amorphous SiO2 of ordinary density, built by bond switching, one Cl2 molecule by transition-state theory on r2SCAN on r2SCAN+rVV10 geometries (remark: not checked against measurements; the glass is a bond-switching model; may hold only below about 10^4 Pa; uncertain by an order of magnitude or more; a real film may be far more permeable) -> decadic logarithm of the gas permeability coefficient in mol/(m s Pa), low-concentration limit, 25 °C, median of 5 model cells -50.8